Relaxed structures from a DFT study of Cl substituting for Al at the metastable form of the coincidence interface of Al-terminated θ-CuAl2(001) with N-terminated WC-type TaN(0001)

They can include metastable forms and reference structures, such as a clean host or a free molecule. Learned potentials proposed many of the starting structures, and made any amorphous part.

A periodic cell (Al69ClCu35N60Ta45), relaxed in r2SCAN with the first 48 atoms held:
210
Lattice="6.0007 6.0007 0 -12.0015 6.0007 0 1.5466 -1.2578 23.6513" pbc="T T T"
Al -7.892 7.924 0.047
Al -6.105 5.568 0.12
Cu -2.652 1.959 0.206
Cu -4.352 3.866 0.343
Cu -5.018 10.538 0.312
Cu 1.978 3.51 0.372
Ta -8.828 6.54 19.531
Ta 0.406 1.334 19.592
Ta -2.414 2.139 19.618
Ta -5.202 2.934 19.637
Ta 2.379 3.336 19.554
Ta -8.042 3.743 19.617
Ta -0.398 4.147 19.63
Ta 4.409 5.306 19.619
Ta -6.038 5.78 19.596
Ta 1.585 6.112 19.632
Ta -4.007 7.711 19.58
Ta -6.847 8.548 19.637
Ta -4.772 10.523 19.595
Ta -3.206 4.921 19.688
Ta -1.187 6.921 19.667
N 3.502 2.132 20.94
N -4.922 4.561 20.943
N -5.625 7.399 20.919
N 1.612 0.13 20.959
N -1.195 0.928 21.035
N -3.982 1.686 20.997
N 0.813 2.938 20.982
N -1.954 3.702 20.976
N 5.672 4.163 21.024
N 2.797 4.888 21.023
N -7.68 5.395 20.961
N 0.007 5.747 20.972
N -2.795 6.582 20.977
N -3.623 9.255 21.001
N -0.79 8.56 21.191
Al 0.096 -0.261 22.008
Al -0.747 2.615 22.022
Al -6.528 4.344 21.976
Al 3.145 6.457 22.017
Al -2.45 8.074 22.05
Al -5.279 8.895 21.996
Al 3.174 0.556 22.096
Al 2.391 3.307 22.133
Cu -4.434 6.116 22.146
Al 0.831 8.003 22.429
Cu -2.296 4.646 22.769
Al 0.194 5.395 22.819
Cu -0.267 2.6 0.233
Cu -1.977 4.695 0.649
Cu 0.577 7.706 0.599
Cu 4.331 4.394 0.675
Cu -8.52 5.15 0.691
Cu -5.388 7.985 0.726
Al -10.354 6.823 0.995
Al 2.286 5.934 1.364
Al -1.063 0.695 1.726
Al -3.922 6.049 1.703
Al -3.275 8.93 1.652
Al -1.302 6.95 2.03
Al 0.135 4.299 2.095
Al -5.943 3.813 2.235
Al -3.097 2.739 2.322
Al -7.174 6.731 2.289
Al -8.888 8.737 2.388
Al -5.985 9.882 2.4
Cu 0.794 1.95 2.971
Cu -8.116 4.617 3.104
Cu -2.135 4.858 3.096
Cu 3.891 4.875 3.15
Cu 0.839 7.597 3.133
Cu -5.102 7.709 3.176
Al -9.252 6.72 4.214
Al -1.186 2.754 4.336
Al 5.902 5.793 4.349
Al -3.113 6.822 4.371
Al 2.892 6.791 4.403
Al -1.199 8.67 4.432
Al -4.173 9.796 4.377
Al -4.245 3.794 4.463
Al 1.757 3.894 4.482
Al -6.089 5.666 4.476
Al -0.129 5.729 4.525
Al -7.255 8.653 4.512
Cu 0.814 1.772 5.498
Cu -8.227 4.792 5.497
Cu -2.173 4.781 5.485
Cu 3.869 4.772 5.591
Cu 0.842 7.727 5.646
Cu -5.155 7.811 5.569
Al -3.037 2.75 6.627
Al -4.22 5.773 6.637
Al -1.18 0.808 6.683
Al 2.85 2.665 6.656
Al -6.271 3.818 6.719
Al -10.27 5.838 6.662
Al -7.228 6.832 6.732
Al -0.115 3.668 6.782
Al -1.238 6.821 6.783
Al -3.176 8.777 6.776
Al -6.253 9.79 6.801
Al 1.949 5.611 6.851
Cu -2.063 4.742 7.894
Cu -8.364 4.801 7.925
Cu -5.151 7.787 8.052
Al 0.977 7.754 8.183
Cu -4.46 4.028 8.338
Cu -2.232 1.871 8.875
Al -3.085 6.782 8.921
Al -5.014 10.674 8.943
Al 0.317 1.449 8.983
Al 4.274 5.334 8.976
Al -6.336 5.747 9.021
Al -8.928 6.899 9
Al 2.222 3.483 9.074
Cu -7.092 8.812 9.16
Cu -0.806 9.211 9.208
Cu -0.278 3.932 9.306
Cu -0.737 6.479 9.345
Cu 1.843 5.913 9.352
Cu -3.331 9.076 9.397
Cl -3.699 4.984 10.239
Al -9.198 4.914 11.21
Al 5.949 5.775 11.249
Al -5.18 8.861 11.223
Al 1.961 1.74 11.281
Al -0.891 2.601 11.277
Al 4.001 3.734 11.271
Al 1.156 4.556 11.315
Al 3.136 6.597 11.293
Al -7.165 6.96 11.266
Al 0.458 7.312 11.312
Al -2.319 8.032 11.311
Al -6.25 4.217 11.38
Al -1.644 5.294 11.359
N -1.218 0.946 12.319
N 3.579 2.13 12.328
N 5.606 4.149 12.315
N -7.63 5.331 12.303
N -10.412 6.119 12.312
N -0.772 8.529 12.346
N 0.799 2.92 12.357
N -1.937 3.741 12.43
N 2.812 4.909 12.356
N 0.017 5.714 12.416
N -2.709 6.544 12.432
N -5.665 7.406 12.37
N 1.981 7.671 12.409
N -3.599 9.334 12.357
N -4.876 4.526 12.566
Ta 0.383 1.333 13.812
Ta -2.427 2.155 13.793
Ta -5.193 2.928 13.827
Ta 2.397 3.326 13.82
Ta -8.011 3.732 13.813
Ta -3.228 4.931 13.773
Ta 4.392 5.34 13.813
Ta -6.002 5.75 13.798
Ta 1.604 6.12 13.847
Ta -8.815 6.529 13.797
Ta -4.005 7.713 13.771
Ta -6.812 8.548 13.802
Ta -4.806 10.531 13.797
Ta -0.399 4.127 13.853
Ta -1.189 6.93 13.856
N 1.585 0.13 15.238
N 3.589 2.132 15.242
N 5.595 4.141 15.246
N -7.615 5.336 15.248
N -5.609 7.347 15.241
N -3.611 9.33 15.24
N -1.214 0.938 15.251
N -4.003 1.731 15.273
N 0.792 2.925 15.261
N -2.014 3.736 15.268
N -4.814 4.538 15.268
N 2.802 4.931 15.263
N -0.006 5.734 15.294
N -2.809 6.532 15.262
N -0.811 8.542 15.281
Ta 0.388 1.329 16.699
Ta -2.408 2.134 16.716
Ta -5.208 2.933 16.73
Ta 2.394 3.331 16.698
Ta -8.004 3.727 16.706
Ta -0.411 4.132 16.728
Ta -3.209 4.932 16.725
Ta 4.398 5.333 16.71
Ta -6.007 5.734 16.702
Ta 1.596 6.134 16.73
Ta -8.808 6.528 16.68
Ta -1.206 6.933 16.738
Ta -4.005 7.726 16.695
Ta -6.806 8.535 16.699
Ta -4.806 10.527 16.695
N 1.58 0.133 18.112
N -1.21 0.93 18.136
N 3.589 2.14 18.11
N 0.786 2.929 18.125
N 5.594 4.134 18.14
N 2.802 4.937 18.137
N -7.615 5.334 18.123
N -5.625 7.349 18.122
N -3.607 9.329 18.127
N -4.012 1.739 18.161
N -2.018 3.738 18.166
N -4.812 4.539 18.165
N -0.01 5.74 18.164
N -2.802 6.518 18.164
N -0.809 8.54 18.166

A periodic cell (Al69ClCu35N60Ta45), relaxed in r2SCAN with the first 48 atoms held:
210
Lattice="6.0007 6.0007 0 -12.0015 6.0007 0 1.5466 -1.2578 23.6513" pbc="T T T"
Al -7.892 7.924 0.047
Al -6.105 5.568 0.12
Cu -2.652 1.959 0.206
Cu -4.352 3.866 0.343
Cu -5.018 10.538 0.312
Cu 1.978 3.51 0.372
Ta -8.828 6.54 19.531
Ta 0.406 1.334 19.592
Ta -2.414 2.139 19.618
Ta -5.202 2.934 19.637
Ta 2.379 3.336 19.554
Ta -8.042 3.743 19.617
Ta -0.398 4.147 19.63
Ta 4.409 5.306 19.619
Ta -6.038 5.78 19.596
Ta 1.585 6.112 19.632
Ta -4.007 7.711 19.58
Ta -6.847 8.548 19.637
Ta -4.772 10.523 19.595
Ta -3.206 4.921 19.688
Ta -1.187 6.921 19.667
N 3.502 2.132 20.94
N -4.922 4.561 20.943
N -5.625 7.399 20.919
N 1.612 0.13 20.959
N -1.195 0.928 21.035
N -3.982 1.686 20.997
N 0.813 2.938 20.982
N -1.954 3.702 20.976
N 5.672 4.163 21.024
N 2.797 4.888 21.023
N -7.68 5.395 20.961
N 0.007 5.747 20.972
N -2.795 6.582 20.977
N -3.623 9.255 21.001
N -0.79 8.56 21.191
Al 0.096 -0.261 22.008
Al -0.747 2.615 22.022
Al -6.528 4.344 21.976
Al 3.145 6.457 22.017
Al -2.45 8.074 22.05
Al -5.279 8.895 21.996
Al 3.174 0.556 22.096
Al 2.391 3.307 22.133
Cu -4.434 6.116 22.146
Al 0.831 8.003 22.429
Cu -2.296 4.646 22.769
Al 0.194 5.395 22.819
Cu -0.252 2.549 0.232
Cu 0.587 7.689 0.615
Cu 4.316 4.377 0.689
Cu -1.96 4.647 0.653
Cu -8.524 5.107 0.691
Cu -5.407 7.972 0.73
Al -10.36 6.804 0.999
Al 2.26 5.893 1.363
Al -3.908 6.034 1.673
Al -3.277 8.878 1.652
Al -1.094 0.661 1.771
Al -1.294 6.85 2.028
Al 0.113 4.178 2.148
Al -5.969 3.715 2.22
Al -3.173 2.652 2.339
Al -7.222 6.679 2.295
Al -8.95 8.685 2.414
Al -6.017 9.84 2.409
Cu 0.762 1.833 3.03
Cu -8.124 4.533 3.11
Cu -2.202 4.77 3.093
Cu 3.838 4.808 3.18
Cu 0.811 7.47 3.177
Cu -5.122 7.64 3.152
Al -9.309 6.612 4.218
Al -1.231 2.656 4.33
Al -6.117 5.551 4.446
Al 5.827 5.692 4.416
Al -3.126 6.721 4.367
Al -4.203 9.736 4.382
Al -4.313 3.639 4.511
Al 1.664 3.747 4.525
Al -0.21 5.611 4.534
Al 2.852 6.699 4.494
Al -7.298 8.56 4.523
Al -1.221 8.569 4.457
Cu -8.228 4.686 5.516
Cu -2.259 4.656 5.51
Cu -5.172 7.702 5.509
Cu 0.728 1.644 5.601
Cu 3.75 4.626 5.643
Cu 0.763 7.581 5.707
Al -4.291 5.59 6.604
Al -3.092 8.589 6.649
Al -1.307 0.719 6.736
Al 2.781 2.462 6.677
Al -10.259 5.681 6.658
Al -7.177 6.69 6.714
Al -3.149 2.747 6.753
Al -0.4 3.51 6.801
Al -6.25 3.684 6.77
Al -6.3 9.699 6.82
Al 1.75 5.415 6.867
Al -1.2 6.316 6.976
Cu -5.088 7.703 7.906
Cu -8.338 4.687 7.975
Al 0.88 7.605 8.255
Cu -4.415 3.931 8.619
Cu 0.238 4.679 8.85
Al -4.814 10.321 8.942
Cu -2.522 1.852 8.982
Al 4.497 5.227 8.979
Al -3.443 6.213 9.048
Al -8.708 6.859 8.988
Al 2.512 3.477 9.084
Cu -2.013 4.194 9.079
Al -6.159 5.705 9.102
Cu -3.12 8.619 9.145
Cu -6.726 3.238 9.265
Cu -6.859 8.683 9.252
Cu 2.133 5.914 9.36
Cu -1.123 6.767 9.378
Cl 0.394 1.435 9.67
Al -1.057 2.688 11.148
Al -9.202 4.936 11.152
Al -7.175 6.972 11.243
Al 0.488 7.331 11.226
Al -5.163 8.927 11.211
Al 2.065 1.809 11.288
Al 4.041 3.743 11.256
Al 1.238 4.562 11.274
Al -1.601 5.327 11.309
Al 5.974 5.684 11.254
Al 3.171 6.624 11.323
Al -2.281 8.067 11.268
Al -6.329 4.155 11.376
Al -4.422 6.073 11.381
N 1.595 0.156 12.266
N -1.186 0.966 12.274
N 0.791 2.951 12.28
N -7.625 5.345 12.311
N -5.581 7.362 12.335
N -3.578 9.342 12.324
N -1.95 3.788 12.428
N -4.85 4.593 12.444
N 2.84 4.924 12.365
N 0.024 5.737 12.359
N -2.788 6.539 12.373
N 1.979 7.689 12.409
N -8.366 8.143 12.357
N -0.774 8.528 12.383
N -6.378 10.131 12.358
Ta 0.389 1.359 13.767
Ta -2.413 2.167 13.778
Ta -5.179 2.94 13.801
Ta 2.409 3.344 13.811
Ta -8.002 3.742 13.812
Ta -0.387 4.144 13.822
Ta -3.199 4.929 13.807
Ta 4.407 5.352 13.81
Ta -6.011 5.754 13.832
Ta 1.608 6.136 13.833
Ta -8.806 6.541 13.792
Ta -1.187 6.94 13.84
Ta -3.99 7.75 13.818
Ta -6.788 8.548 13.815
Ta -4.793 10.551 13.794
N 1.591 0.147 15.222
N -1.205 0.952 15.23
N 3.601 2.143 15.234
N 0.798 2.939 15.235
N 5.603 4.149 15.239
N 2.808 4.944 15.25
N -7.613 5.34 15.245
N -3.601 9.347 15.242
N -4.001 1.746 15.251
N -2.003 3.746 15.251
N -4.805 4.545 15.255
N -0.003 5.747 15.272
N -2.801 6.54 15.262
N -5.599 7.352 15.253
N -0.797 8.546 15.26
Ta 0.393 1.339 16.686
Ta -2.402 2.14 16.709
Ta -5.202 2.939 16.723
Ta 2.398 3.34 16.691
Ta -7.998 3.733 16.709
Ta -0.404 4.139 16.718
Ta -3.202 4.937 16.731
Ta 4.402 5.343 16.705
Ta -6.002 5.738 16.71
Ta 1.6 6.142 16.722
Ta -8.806 6.537 16.679
Ta -1.199 6.938 16.734
Ta -3.998 7.733 16.708
Ta -6.801 8.542 16.705
Ta -4.802 10.538 16.695
N 1.581 0.139 18.106
N -1.207 0.936 18.129
N 3.589 2.144 18.105
N 0.788 2.933 18.116
N 5.596 4.139 18.135
N 2.804 4.942 18.131
N -7.614 5.338 18.12
N -5.623 7.352 18.122
N -3.604 9.335 18.125
N -4.009 1.743 18.153
N -2.013 3.74 18.159
N -4.809 4.541 18.161
N -0.007 5.743 18.157
N -2.797 6.521 18.162
N -0.805 8.543 18.158

A periodic cell (Al69ClCu35N60Ta45), relaxed in r2SCAN with the first 48 atoms held:
210
Lattice="6.0007 6.0007 0 -12.0015 6.0007 0 1.5466 -1.2578 23.6513" pbc="T T T"
Al -7.892 7.924 0.047
Al -6.105 5.568 0.12
Cu -2.652 1.959 0.206
Cu -4.352 3.866 0.343
Cu -5.018 10.538 0.312
Cu 1.978 3.51 0.372
Ta -8.828 6.54 19.531
Ta 0.406 1.334 19.592
Ta -2.414 2.139 19.618
Ta -5.202 2.934 19.637
Ta 2.379 3.336 19.554
Ta -8.042 3.743 19.617
Ta -0.398 4.147 19.63
Ta 4.409 5.306 19.619
Ta -6.038 5.78 19.596
Ta 1.585 6.112 19.632
Ta -4.007 7.711 19.58
Ta -6.847 8.548 19.637
Ta -4.772 10.523 19.595
Ta -3.206 4.921 19.688
Ta -1.187 6.921 19.667
N 3.502 2.132 20.94
N -4.922 4.561 20.943
N -5.625 7.399 20.919
N 1.612 0.13 20.959
N -1.195 0.928 21.035
N -3.982 1.686 20.997
N 0.813 2.938 20.982
N -1.954 3.702 20.976
N 5.672 4.163 21.024
N 2.797 4.888 21.023
N -7.68 5.395 20.961
N 0.007 5.747 20.972
N -2.795 6.582 20.977
N -3.623 9.255 21.001
N -0.79 8.56 21.191
Al 0.096 -0.261 22.008
Al -0.747 2.615 22.022
Al -6.528 4.344 21.976
Al 3.145 6.457 22.017
Al -2.45 8.074 22.05
Al -5.279 8.895 21.996
Al 3.174 0.556 22.096
Al 2.391 3.307 22.133
Cu -4.434 6.116 22.146
Al 0.831 8.003 22.429
Cu -2.296 4.646 22.769
Al 0.194 5.395 22.819
Cu -0.253 2.551 0.24
Cu 0.563 7.696 0.603
Cu 4.304 4.391 0.663
Cu -1.981 4.651 0.669
Cu -8.534 5.12 0.679
Cu -5.413 7.961 0.732
Al -10.374 6.806 0.994
Al 2.236 5.899 1.374
Al -3.289 8.875 1.624
Al -3.934 6.028 1.696
Al -1.123 0.663 1.754
Al -1.327 6.857 2.015
Al 0.084 4.203 2.136
Al -5.979 3.768 2.224
Al -3.201 2.666 2.331
Al -7.234 6.685 2.286
Al -8.974 8.686 2.398
Al -6.05 9.811 2.376
Cu 0.713 1.847 2.996
Cu -8.158 4.546 3.086
Cu -2.236 4.773 3.128
Cu 0.755 7.538 3.145
Cu 3.83 4.804 3.153
Cu -5.148 7.636 3.169
Al -9.367 6.601 4.138
Al -1.292 2.651 4.343
Al -4.229 9.723 4.348
Al 5.789 5.678 4.39
Al -3.168 6.736 4.398
Al 2.79 6.695 4.396
Al -1.277 8.602 4.442
Al -4.323 3.666 4.533
Al 1.609 3.78 4.456
Al -6.148 5.563 4.461
Al -0.257 5.67 4.509
Al -7.316 8.548 4.482
Cu -8.273 4.714 5.492
Cu -2.284 4.669 5.541
Cu -5.224 7.708 5.538
Cu 0.644 1.648 5.571
Cu 3.714 4.608 5.622
Cu 0.702 7.665 5.68
Al 2.733 2.354 6.479
Al -10.328 5.637 6.58
Al -1.398 0.695 6.694
Al -4.339 5.623 6.659
Al 1.618 5.613 6.689
Al -7.226 6.696 6.709
Al -3.223 8.709 6.684
Al -3.245 2.639 6.841
Al -6.337 3.717 6.783
Al -0.305 3.663 6.754
Al -6.305 9.719 6.822
Al -1.329 6.654 6.859
Cu -2.301 4.651 7.995
Cu -8.39 4.789 7.981
Cu -5.2 7.76 7.955
Al 3.202 4.125 8.214
Al 0.723 1.64 8.421
Al 0.732 7.612 8.383
Cu -4.564 3.984 8.637
Cu 2.803 6.578 8.743
Cu -1.581 2.302 8.86
Al -8.781 7.047 8.977
Al -4.735 10.446 8.953
Al -6.278 5.761 9.112
Al -3.584 6.323 9.117
Al 4.96 5.687 9.192
Cu -3.15 8.673 9.161
Cu -6.835 3.277 9.271
Cu -0.372 4.291 9.285
Cu -6.906 8.9 9.294
Cu -1.19 6.678 9.391
Cl 1.74 4.081 10.03
Al -9.152 4.905 11.167
Al -7.199 7.01 11.235
Al -5.153 8.938 11.2
Al 1.964 1.784 11.296
Al -0.804 2.646 11.316
Al 4.062 3.824 11.319
Al 3.182 6.56 11.308
Al 0.42 7.271 11.304
Al -2.302 8.056 11.281
Al 0.042 -0.245 11.4
Al -6.328 4.148 11.376
Al -1.53 5.301 11.353
Al -4.418 6.077 11.426
N -1.182 0.971 12.337
N 3.607 2.169 12.293
N -7.614 5.346 12.319
N -10.355 6.135 12.326
N -5.588 7.373 12.323
N 1.986 7.666 12.347
N -3.568 9.332 12.332
N 0.797 2.847 12.404
N -1.94 3.765 12.396
N -4.853 4.586 12.443
N 2.939 4.965 12.407
N -2.792 6.537 12.391
N -0.779 8.53 12.376
N -6.336 10.139 12.373
N -0.038 5.797 12.454
Ta 0.406 1.344 13.835
Ta -2.413 2.164 13.774
Ta -5.173 2.935 13.794
Ta 2.403 3.363 13.767
Ta -7.994 3.74 13.82
Ta -0.364 4.146 13.799
Ta -3.194 4.92 13.807
Ta 4.428 5.357 13.841
Ta -6.011 5.755 13.832
Ta 1.613 6.116 13.787
Ta -8.795 6.549 13.797
Ta -3.99 7.746 13.827
Ta -6.786 8.553 13.811
Ta -4.772 10.54 13.82
Ta -1.192 6.941 13.856
N 1.611 0.138 15.249
N -4 1.738 15.244
N 3.604 2.15 15.234
N 0.806 2.943 15.245
N -1.997 3.745 15.25
N 2.812 4.945 15.245
N -1.209 0.96 15.265
N 5.615 4.139 15.256
N -4.802 4.542 15.254
N -7.605 5.34 15.251
N 0.002 5.746 15.268
N -2.805 6.533 15.273
N -5.598 7.35 15.257
N -0.79 8.548 15.269
N -3.592 9.341 15.256
Ta 0.396 1.339 16.702
Ta -2.402 2.141 16.708
Ta -5.198 2.936 16.72
Ta 2.402 3.342 16.684
Ta -7.992 3.73 16.714
Ta -0.402 4.14 16.713
Ta -3.199 4.933 16.73
Ta 4.405 5.343 16.714
Ta -5.998 5.736 16.712
Ta 1.603 6.141 16.71
Ta -8.799 6.539 16.683
Ta -1.196 6.936 16.736
Ta -3.995 7.729 16.712
Ta -6.799 8.541 16.705
Ta -4.796 10.535 16.706
N 1.585 0.139 18.113
N -1.207 0.936 18.137
N 3.591 2.146 18.108
N 0.791 2.936 18.12
N 5.598 4.137 18.141
N 2.803 4.941 18.133
N -7.611 5.337 18.123
N -5.621 7.351 18.125
N -3.601 9.333 18.13
N -4.008 1.741 18.154
N -2.011 3.74 18.161
N -4.808 4.539 18.163
N -0.004 5.742 18.157
N -2.795 6.52 18.165
N -0.802 8.542 18.161

A slab (Al69ClCu35N60Ta45), relaxed in r2SCAN with the first 48 atoms held:
210
Lattice="6.0007 6.0007 0 -12.0015 6.0007 0 0 0 35.68" pbc="T T F"
Ta 0.406 1.334 13.439
Ta 2.379 3.336 13.401
Ta -6.038 5.78 13.444
Ta -8.828 6.54 13.379
Ta -4.007 7.711 13.428
Ta -4.772 10.523 13.443
Ta -2.414 2.139 13.466
Ta -5.202 2.934 13.484
Ta -0.398 4.147 13.478
Ta -3.206 4.921 13.535
Ta 4.409 5.306 13.467
Ta 1.585 6.112 13.48
Ta -1.187 6.921 13.515
Ta -6.847 8.548 13.485
Ta -2.041 9.744 13.464
N 0.813 2.938 14.83
N -1.954 3.702 14.824
N -4.922 4.561 14.791
N -7.68 5.395 14.809
N 0.007 5.747 14.82
N -10.389 6.131 14.807
N -2.795 6.582 14.825
N -5.625 7.399 14.766
N 2.019 7.687 14.844
N -8.499 8.133 14.788
N -3.623 9.255 14.849
N -1.195 0.928 14.883
N 2.797 4.888 14.87
N -6.329 10.164 14.871
N -0.79 8.56 15.039
Al -6.528 4.344 15.823
Al -5.279 8.895 15.844
Al -0.747 2.615 15.869
Al 3.145 6.457 15.865
Al -8.827 6.557 15.943
Al -2.45 8.074 15.897
Al -5.905 11.74 15.856
Al 2.391 3.307 15.981
Cu -4.434 6.116 15.994
Al 0.831 8.003 16.276
Cu -2.296 4.646 16.617
Al 0.194 5.395 16.667
Al -6.345 6.666 17.546
Al -4.558 4.31 17.619
Cu -1.106 0.701 17.705
Cu -2.805 2.608 17.842
Cu -3.472 9.281 17.811
Cu -8.476 8.254 17.87
N -1.285 1.008 6.515
N 0.716 3.008 6.51
N -2.081 3.806 6.535
N -4.876 4.602 6.535
N 2.718 5.01 6.513
N -7.678 5.402 6.508
N -0.08 5.806 6.534
N -10.485 6.207 6.499
N -2.877 6.602 6.536
N -5.68 7.404 6.512
N 1.92 7.806 6.534
N -8.482 8.209 6.498
N -0.876 8.601 6.533
N -3.679 9.405 6.512
N -6.485 10.209 6.506
Ta 0.368 1.355 7.565
Ta -2.43 2.154 7.592
Ta -5.227 2.951 7.6
Ta 2.369 3.357 7.561
Ta -0.429 4.154 7.59
Ta -3.226 4.951 7.605
Ta 4.369 5.357 7.573
Ta -6.029 5.753 7.578
Ta 1.571 6.155 7.591
Ta -8.831 6.555 7.553
Ta -1.226 6.951 7.603
Ta -4.029 7.754 7.579
Ta -6.83 8.556 7.566
Ta -2.028 9.753 7.578
Ta -4.831 10.555 7.564
N -1.212 0.933 9.141
N 0.786 2.935 9.135
N 2.791 4.938 9.14
N -7.603 5.324 9.136
N -10.412 6.129 9.124
N -5.606 7.33 9.14
N -8.407 8.135 9.125
N -3.603 9.326 9.14
N -6.409 10.132 9.134
N -2.01 3.733 9.162
N -4.803 4.528 9.163
N -0.008 5.734 9.161
N -2.801 6.525 9.165
N 1.991 7.733 9.161
N -0.803 8.527 9.162
Ta 0.387 1.331 10.542
Ta 2.391 3.334 10.535
Ta -8.81 6.53 10.525
Ta -6.809 8.534 10.547
Ta -4.809 10.529 10.542
Ta -2.409 2.132 10.571
Ta -5.208 2.931 10.581
Ta -0.411 4.133 10.568
Ta -3.208 4.929 10.588
Ta 4.394 5.333 10.554
Ta -6.007 5.731 10.555
Ta 1.593 6.134 10.569
Ta -1.205 6.93 10.585
Ta -4.006 7.725 10.554
Ta -2.004 9.727 10.557
N -1.21 0.93 11.993
N 0.785 2.931 11.978
N -2.016 3.737 12.025
N -4.814 4.538 12.026
N 2.799 4.939 11.992
N -7.615 5.333 11.98
N -0.01 5.74 12.019
N -10.423 6.135 11.968
N -2.799 6.518 12.026
N -5.626 7.349 11.982
N 1.987 7.739 12.018
N -8.415 8.142 11.964
N -0.809 8.538 12.023
N -3.607 9.33 11.986
N -6.409 10.135 11.997
Cu 1.278 1.337 17.737
Cu -0.425 3.439 18.149
Cu 2.141 6.444 18.111
Cu -6.969 3.915 18.216
Cu -3.829 6.746 18.223
Cu -6.107 9.144 18.195
Al -8.826 5.572 18.482
Al 3.852 4.666 18.899
Al -2.352 4.816 19.189
Al -1.718 7.695 19.192
Al -5.534 11.467 19.302
Al 0.265 5.707 19.547
Al 1.68 3.064 19.582
Al -1.568 1.496 19.823
Al -4.383 2.584 19.775
Al -5.605 5.475 19.81
Al -7.33 7.49 19.89
Al -4.402 8.643 19.921
Cu -9.639 6.712 20.463
Cu -0.599 3.604 20.6
Cu -6.55 3.373 20.671
Cu 2.401 6.37 20.657
Cu -3.526 6.451 20.681
Cu -6.536 9.609 20.724
Al 0.362 1.496 21.805
Al -7.652 5.445 21.769
Al 4.445 5.543 21.94
Al -1.517 5.581 21.866
Al -2.568 8.541 21.923
Al -8.674 8.693 21.946
Al -4.498 10.524 21.876
Al -2.687 2.501 22.032
Al -4.527 4.391 22.025
Al 1.403 4.527 21.993
Al -5.666 7.392 21.997
Al 0.396 7.425 22.022
Cu -0.631 3.534 22.994
Cu -9.591 6.555 22.954
Cu -6.627 3.516 23.136
Cu -3.528 6.519 23.07
Cu 2.431 6.493 23.233
Cu -6.561 9.526 23.22
Al 1.389 2.579 24.117
Al -4.48 8.528 24.137
Al -5.578 11.683 24.122
Al -2.666 4.477 24.179
Al -5.654 5.578 24.235
Al -7.593 7.44 24.152
Al -1.536 1.531 24.315
Al -8.697 4.605 24.252
Al 0.411 5.536 24.335
Al -4.644 2.516 24.383
Al 3.395 4.455 24.391
Al -1.478 7.47 24.391
Cu -0.679 3.61 25.401
Cu -3.514 6.582 25.486
Cu -6.789 3.554 25.65
Al -6.357 9.553 25.824
Al 2.559 6.431 26.097
Cu -2.796 2.9 26.21
Cu 5.08 5.968 26.236
Cu 1.451 4.167 26.273
Al -8.987 8.067 26.316
Cu 0.592 1.797 26.363
Al -7.479 5.814 26.425
Al -10.348 5.57 26.537
Al -3.348 8.998 26.488
Al -4.735 4.692 26.592
Cu -5.468 7.37 26.587
Al -1.866 5.301 26.723
Cu 1.034 8.18 26.889
Cu 3.654 4.302 27.13
Cu -1.355 7.684 27.287
Al 0.46 5.926 27.901
Al -0.653 3.299 27.956
Al -3.548 6.704 28.22
Al -6.946 8.434 28.293
Al 2.071 3.215 28.636
Al -3.282 3.783 28.648
Al 0.606 0.977 28.718
Al -8.768 6.481 28.743
Al -1.863 9.816 28.66
Al -6.05 5.922 28.769
Al -4.44 10.164 28.827
Al 5.036 5.045 28.859
Al 0.391 8.654 29.163
Cl 0.61 6.555 30.188
